Simulation summary

A neutral V-on-Se antisite in a sheet of VSe2 (36-atom cell) was studied in optPBE-vdW (remark: doubtful: the moment doesn't fit the electron count, so bands are partly filled on this k-mesh), where its net spin magnetisation per cell equals 5.209 μ_B and its largest on-site spin moment equals 0.692 μ_B.
Iodine on the tellurium site (I_Te) (4-fold site) in CsGdZnTe₃ (Cmcm) (1-in-18 replacement) was studied in PBEsol, where its net spin magnetisation per cell equals 41.04 μ_B and its largest on-site spin moment equals 6.842 μ_B.
Within HSE06, vanadium on the tellurium site in Sc₂MnTeO₈ (Cmmm) (1-in-4 replacement) (remark: doubtful) is found to have a net spin magnetisation per cell of 11 μ_B.
Within HSE06, phosphorus on the sulfur site (P_S) in GdTlS₂ (R-3m) (P doping level: 25%) (remark: doubtful) is found to have a net spin magnetisation per cell of 14.56 μ_B and a largest on-site spin moment of 6.901 μ_B.
Se substituting for I (1-fold site) in TeI4 (P-1) (1 in 24) was studied in rVV10 (remark: doubtful: the moment doesn't fit the electron count, so bands are partly filled on this k-mesh), where its net spin magnetisation per cell equals 0.778 μ_B and its largest on-site spin moment equals 0.155 μ_B.
Within r2SCAN+rVV10, cadmium on the sodium site (Cd_Na) in CsNa₂TaS₄ (I-42m) (1-in-8 replacement) is found to have a net spin magnetisation per cell of 1 μ_B and a largest on-site spin moment of 0.174 μ_B.
Rhenium on the silicon site (Re_Si) in silica (P6₃22) (Re doping level: 25%) was studied in TASK, where its net spin magnetisation per cell equals 1.002 μ_B.
Within r2SCAN, a neutral missing nickel atom (V_Ni) (site 1 of 3) in Ba₆Ni₅O₁₅ (R32) (periodic cell with 26 atoms) is found to have a net spin magnetisation per cell of 1.998 μ_B and a largest on-site spin moment of 0.261 μ_B.